First-principles data

r²SCAN gives intermetallic MgZrBi(001) (P4/nmm, tetragonal) a WF of 3.81 eV.
r²SCAN gives intermetallic ReOs₃(303̄1) (P6₃/mmc, hexagonal) a WF of 5.15 eV.
r²SCAN predicts that the (112̄3) surface plane of tungsten nitride W₅N₆ (P6₃/mcm, hexagonal) has a WF of 4.21 eV.
r2SCAN+D4 gives the (203̄) surface plane of niobium platinum molybdenum sulfide NbPtMoS₇ (C2/m, monoclinic) a WF of 5.23 eV.